First-principles data

Task: estimate the r²SCAN+rVV10//rev-vdW-DF2 result for an adlayer of P(CH3)3 on Al/Cu-terminated θ-CuAl2(101) (1.41 nm² cell) (remark: not checked against measurements; the surface itself rearranges; at best metastable in rev-vdW-DF2; a forced packing, past saturation).
Answer: adsorption energy per adsorbate averaged over the adlayer, 4.3 per square nanometre, negative if bound -0.39 eV

Task: estimate the optB88-vdW//rev-vdW-DF2 result for a C6H8 (1,3-cyclohexadiene) adlayer on Rh(100) (1.16 nm² cell, chd: 1,3-cyclohexadiene) (remark: not checked against measurements; at best metastable in rev-vdW-DF2; a forced packing, past saturation).
Answer: adsorption energy per adsorbate averaged over the adlayer, 5.2 per square nanometre, negative if bound -0.28 eV

Q: What does r²SCAN+rVV10//rev-vdW-DF2 give for an adlayer of CH3 on aluminum-terminated ZrAl3(110) with the D0₂₃ structure (1.47 nm² cell) (remark: not checked against measurements)?
A: The adsorption energy per adsorbate averaged over the adlayer, 0.7 per square nanometre, negative if bound is -2.03 eV, the adsorption energy per adsorbate averaged over the adlayer, 2.7 per square nanometre, negative if bound is -2.01 eV, the adsorption energy per adsorbate averaged over the adlayer, 4.1 per square nanometre, negative if bound is -1.97 eV, the adsorption energy per adsorbate averaged over the adlayer, 8.2 per square nanometre, negative if bound is -1.85 eV and the adsorption energy per adsorbate averaged over the adlayer, 9.5 per square nanometre, negative if bound is -1.78 eV.